Computed values

NaRaF$_3$ (Pm-3m, #221) / r2SCAN+rVV10 / magnetic moment per atom 0.00 Bohr magnetons per atom